Calculated properties

Compound & Symmetry & System & Theory & Remark & Result \\
\hline
MoSSe & P3m1, trigonal & As_S (site 4 of 4), 8.33% As-doped & PBE+D3(BJ) & - & cell length a 3.219 Å; lattice constant c 24.64 Å; average bond length at the dopant site (3 nearest neighbors) 2.532 Å; relative change in mean atomic volume -0.203 % \\
GaInP2 & R-3m, rhombohedral & (11-20) face, slab thickness = 7.6 Å & PBE+D3(BJ) & doubtful: it includes the strain energy of another functional's geometry & surface energy per unit area 0.81 J m-2 \\
WNbSe2Te2 & P-6m2, hexagonal & - & DFT (LDA) & doubtful & density of states N(E) averaged over approximately EF ± 0.4 eV 0.493 states/eV per atom \\
WNbS4 & Cm, monoclinic & - & optB88-vdW & - & formation energy -1.15 eV atom⁻¹ \\
V3B2 & P4/mbm & (100) surface, 5.7 Å film & DFT (LDA) & - & workfunction 4.45 eV \\
InScN2 & R-3m, rhombohedral & In_Sc^{×}, +1.6% biaxial strain in the (0001) plane (cubic {111}), 28-atom supercell, referenced to the pure elements & DFT-PBE & doubtful: it includes the strain energy of another functional's geometry & formation enthalpy 4.58 eV \\
NbSnS4 & P3m1, trigonal & Cr_Nb, 1-in-4 replacement & DFT-r2SCAN & - & density of states N(E) averaged over approximately EF ± 0.4 eV 0.228 states/eV per atom; spin polarisation in the vicinity of the Fermi level -1.73 %; total spin moment per cell 2.724 μB; maximum site-projected spin moment 2.928 μB \\
InAlCuNi & I4/mmm, tetragonal & - & DFT-PBE & - & cell volume per atom 14.6 Å3/atom \\
Zr3TiSe8 & Pmm2 & - & DFT-r2SCAN & doubtful: it includes the strain energy of another functional's geometry & formation energy -1.37 eV atom⁻¹ \\
Fe2Co5 & C2/m & (100) surface, 11.8 Å film & DFT-r2SCAN & - & density of states N(E) averaged over approximately EF ± 0.2 eV 0.717 states/eV per atom; spin polarisation in the vicinity of the Fermi level -61.24 %; maximum site-projected spin moment 3.161 μB \\
CrBr3 & R-3, rhombohedral & sheet, 1 monolayer & DFT-r2SCAN & - & net magnetization 0.75 μ_B/atom \\
Ge4Si & C2/m, monoclinic & (100) face, H-terminated 11.4 Å slab & SevenNet-0 (machine-learned potential) & - & surface energy γ relative to the bulk crystal and gas-phase H2 0.251 J m-2 \\
SnSi3Ge4 & Pmm2, orthorhombic & In_Si (site 2 of 2), 16.7% In-doped & DFT-PBEsol & - & cell length a 4.073 Å; b 7.968 Å; lattice constant c 5.828 Å; average bond length at the dopant site (4 nearest neighbors) 2.582 Å; relative change in mean atomic volume 3.578 % \\
MgSnN2 & P-6m2 & (11-20) surface, 5.6 Å film & WC & doubtful & workfunction 4.67 eV \\
rock-salt TlCl & Fm-3m & neutral Cl vacancy, 32-atom cell, Tl-rich & DFT-PBEsol & - & formation enthalpy 1.17 eV \\
o-HfO2 & Pca2_1, orthorhombic & N_O (3-fold site), 12.5% N-doped & DFT-PBE & - & total spin moment per cell 1 μB; maximum site-projected spin moment 0.859 μB \\